First-principles data

| Compound | Space group | Functional | Result |
|---|---|---|---|
| LaMg4Rh2 | P42/mnm | DFT (r2SCAN) | bulk modulus K 69 GPa |
| NaLiCu2Cl4 | I-42m | DFT (r2SCAN) | E above hull 65 meV per atom; energy of cohesion 3.23 eV atom⁻¹; density 2.89 g/cm3 |
| VRuPt2 | P4/mmm | DFT (r2SCAN) | worst-axis ρ$_{0λ}$ 8.12 ×10⁻¹⁶ Ω m²; spin polarization of the current 27 % |
| RbPd2S3 | R-3m | DFT (r2SCAN) | enthalpy of formation -0.7 eV atom⁻¹ |
| yttrium gallium selenide Y$_2$GaSe | Cmcm, orthorhombic | DFT (r2SCAN) | abs. cross section per particle volume (small sphere in water, 400–700 nm) 24 μm²/μm³; abs. cross section per particle volume (small sphere in water, 700–1350 nm) 9.2 μm²/μm³ |
| C$_5$H$_3$Cl$_2$HgI$_2$N | C2/c, monoclinic | r²SCAN+rVV10 | electron mass parallel to the b-axis 0.74 m0; m$_e$* at 8° from a 2.9 m0; m$_e$* (8° from c*) 35 m0 |
| zirconium fluoride ZrF$_4$ | Ccce, orthorhombic | r²SCAN+rVV10 | density-of-states mass m$_d$* for holes 16 m0; valence band effective density of states N$_v$ at 300 K 1.6e+21 cm⁻³; energy separation between the two highest valence bands 0.00 eV |
| palladium vanadium selenide PdVSe$_4$ | Cm, monoclinic | r²SCAN+rVV10 | ω$_p$ 0.89 eV; root-mean-square Fermi velocity 2.14 ×10⁵ m/s; ρ$_0$ × λ 145 ×10⁻¹⁶ Ω m²; ħω_p,min 0.79 eV; maximum Drude plasma frequency 1.02 eV; ρ × λ (best axis) 114 ×10⁻¹⁶ Ω m² |